At the DD-PBE0 on HSE06 geometries level, a fluorine atom occupying a nitrogen lattice site complexed with a phosphorus atom occupying a nitrogen lattice site (F(N)–P(N)) in gallium(III) nitride (charge +1, spin 1/2, about C1 symmetry, nucleus: Ga with 3 N at 1.91 to 1.94 Å, 2.96 Å from the atom with the most spin) (remark: this charge is never the stable one) shows a quadrupole coupling eQVzz/h of ⁶⁹Ga of 62.1 MHz and a net spin on the atom (in its Voronoi cell) of 0.152 electrons.